| formula | space group | theory | remark | formation energy referenced to the Fd-3m phases of SnS₂ and SnO₂ [meV per atom] |
|---|---|---|---|---|
| Sn₂SO₃ | R-3m | DFT-HSE06 | - | -1.415 |
| SnSO | Imma | DFT-HSE06 | doubtful: the cell and its end members may not have kept one structure | 27.62 |